When a C atom (in a molecule with no bond to the surface; bonded to 3 H and C) of intact adsorbed acetic acid on α-cristobalite SiO2(101) with 4.9 single silanols per nm² (coverage 0.61 per nm²) is calculated with HSE06 ΔSCF on r²SCAN+rVV10 geometries (remark: its lab check passed, but had no case like this), the C 1s core ionization energy (relative to the vacuum level of the surface with no adsorbate, calibrated using one experimental peak) is 291.50 eV.
When a C atom (bonded to 2 H and 2 C; one of 2 alike) of intact adsorbed BuSH on O-precovered Ru(0001) (0.25 ML, hcp sites, 2×2) (coverage 0.99 per nm²) is calculated with PBEsol ΔSCF on r²SCAN+rVV10 geometries (remark: its lab check passed, but had no case like this; the hole is probably overscreened in this small cell), the C 1s XPS peak position on a Fermi-referenced binding-energy scale calibrated with one measured line is 284.72 eV.